DFT results

Within r²SCAN, Sb replacing Y in cubic Y$_{2}$O$_{3}$ (Ia$\bar{3}$, #206) (charge state +2, at the Y site with 6 O neighbors at 2.28 Å) (remark: such values missed their lab check, which had only other elements) is found to have a ΔE$_{B}$(Y 3d) relative to the perfect crystal (initial state, mean of 6 atoms 3.5 Å from the defect centre) of 0.72 eV and a ΔE$_{B}$(Y 3d) relative to the perfect crystal (initial state, mean of 3 atoms 4.0 Å from the defect centre) of 0.56 eV.